Calculated properties

## second configuration of the Cu Σ19(331) GB with interstitial C at site 1
r²SCAN results
average segregation energy per defect: -0.72 eV
grain boundary formation energy: 0.7 J/m^2
excess volume per unit grain boundary area: 0.344 Å

## Σ5 twist (100) grain boundary in Cu with S in hole 3 and its tight atom taken out
r²SCAN (VASP, on a learned potential's structure, cutoff ev: 450, mesh ang: 32) results
average segregation energy per defect: -1.09 eV

## Ru (11-21) grain boundary with interstitial S at sites 1 and 2 and substitutional S at both the loose and tight sites
r²SCAN (VASP, on a learned potential's structure, cutoff ev: 450, mesh ang: 32, semicore: True) results
average segregation energy per defect: -1.93 eV

## Σ27(552) molybdenum grain boundary with sulfur occupying interstice 1
r²SCAN (VASP, on a learned potential's structure, cutoff ev: 450, mesh ang: 32, semicore: True) results
average segregation energy per defect: -2.67 eV
grain boundary formation energy: 1.09 J/m^2

## a (20-23) grain boundary in Ru with O in hole 3
r²SCAN (our DFT code, on a learned potential's structure, grain ang: 16, mesh ang: 32) results
average segregation energy per defect: -0.9 eV